Simulation summary

With DD-PBE0 on HSE06 geometries, we obtain for a vacancy of Si next to interstitial F in diamond cubic Si in Fd-3m (charge 0, spin 1/2, about Cs symmetry, nucleus: Si with 3 Si at 2.35 to 2.48 Å, 3.84 Å from the atom with the most spin, mean of 2 alike) (remark: the isotropic part lacks core polarization) an isotropic ²⁹Si hyperfine coupling a of -33.3 MHz and an axial ²⁹Si hyperfine coupling b (A∥ = a + 2b) of -1.61 MHz.